Calculated properties

crystal	symmetry	system	theory	result
C1 Fe2 Ge1 Th1	P6_3/mmc	-	PBEsol+DMFT at 600 K with a fixed double counting	smaller of the magnetic-ion shares of the valence and conduction band edge states in DMFT, taken as 0 when no gap exists or a wide band sets it 0.00 %
Ca2LuY2Co5C5	P42/mmc	double counting: fixed, bands: r2scan, kelvin: 600	r²SCAN+DMFT at 600 K with a fixed double counting	smaller of the magnetic-ion shares of the valence and conduction band edge states in DMFT, taken as 0 when no gap exists or a wide band sets it 0.00 %
C2 Cr4 Ga1 Ge1	P6_3/mmc	double counting: fixed, bands: pbesol, kelvin: 600	PBEsol+DMFT at 600 K with a fixed double counting	smaller of the magnetic-ion shares of the valence and conduction band edge states in DMFT, taken as 0 when no gap exists or a wide band sets it 0.00 %
C2 Ca1 Co2 Y1	P-4m2	double counting: fixed, bands: r2scan, kelvin: 600	r²SCAN+DMFT at 600 K with a fixed double counting	smaller of the magnetic-ion shares of the valence and conduction band edge states in DMFT, taken as 0 when no gap exists or a wide band sets it 0.00 %
Ge3 Ru8 Si1 Ti3 V1	Pm-3m	double counting: fixed, bands: r2scan, kelvin: 600	r²SCAN+DMFT at 600 K with a fixed double counting	smaller of the magnetic-ion shares of the valence and conduction band edge states in DMFT, taken as 0 when no gap exists or a wide band sets it 0.00 %
Al1 B1 Fe1	Cmcm	double counting: fixed, bands: r2scan, kelvin: 600	r²SCAN+DMFT at 600 K with a fixed double counting	smaller of the magnetic-ion shares of the valence and conduction band edge states in DMFT, taken as 0 when no gap exists or a wide band sets it 0.00 %
WFe2Be	Fm-3m	double counting: fixed, bands: r2scan, kelvin: 600	r²SCAN+DMFT at 600 K with a fixed double counting	smaller of the magnetic-ion shares of the valence and conduction band edge states in DMFT, taken as 0 when no gap exists or a wide band sets it 0.00 %
Co4Rh5Pt	Amm2	-	r²SCAN+DMFT at 600 K with a fixed double counting	smaller of the magnetic-ion shares of the valence and conduction band edge states in DMFT, taken as 0 when no gap exists or a wide band sets it 0.00 %
Mn2 Si1 Ta1	Fm-3m	double counting: fixed, bands: pbesol, kelvin: 600	PBEsol+DMFT at 600 K with a fixed double counting	smaller of the magnetic-ion shares of the valence and conduction band edge states in DMFT, taken as 0 when no gap exists or a wide band sets it 0.00 %
Co1 N1 Sr1	P4_2/mmc	double counting: following, bands: pbesol, kelvin: 600	PBEsol+DMFT at 600 K	smaller of the magnetic-ion shares of the valence and conduction band edge states in DMFT, taken as 0 when no gap exists or a wide band sets it 0.00 %
Fe4CoAl4Si	Pm	double counting: fixed, bands: pbesol, kelvin: 600	PBEsol+DMFT at 600 K with a fixed double counting	smaller of the magnetic-ion shares of the valence and conduction band edge states in DMFT, taken as 0 when no gap exists or a wide band sets it 0.00 %
Fe1 Ga2 Rh1	Fm-3m	double counting: fixed, bands: r2scan, kelvin: 600	r²SCAN+DMFT at 600 K with a fixed double counting	smaller of the magnetic-ion shares of the valence and conduction band edge states in DMFT, taken as 0 when no gap exists or a wide band sets it 0.00 %
CaCo3C	Pm-3m	double counting: fixed, bands: pbesol, kelvin: 600	PBEsol+DMFT at 600 K with a fixed double counting	smaller of the magnetic-ion shares of the valence and conduction band edge states in DMFT, taken as 0 when no gap exists or a wide band sets it 0.00 %
MAB phase Mn2AlB2	Cmmm	j: 1.15, double counting: fixed, bands: r2scan, kelvin: 600	r²SCAN+DMFT at 600 K with J = 1.15 eV and a fixed double counting	smaller of the magnetic-ion shares of the valence and conduction band edge states in DMFT, taken as 0 when no gap exists or a wide band sets it 0.00 %
Fe3Ni2Cu3	P2/m	-	PBEsol+DMFT at 600 K with a fixed double counting	smaller of the magnetic-ion shares of the valence and conduction band edge states in DMFT, taken as 0 when no gap exists or a wide band sets it 0.00 %; mean long-time local moment on iron in dynamical mean-field theory 2.01 Bohr magnetons
Cu3 Se5 Ti2 Tl1	Cmcm	double counting: fixed, bands: pbesol, kelvin: 600	PBEsol+DMFT at 600 K with a fixed double counting	smaller of the magnetic-ion shares of the valence and conduction band edge states in DMFT, taken as 0 when no gap exists or a wide band sets it 0.00 %